Compound & System & Theory & net spin moment [μ_B/atom] \\
\hline
WTi2O6 & (10-10) film, about 13 Å thick (on the ordered crystal's own axes), with Mo for the outermost Ti & LDA+U & 0.00 \\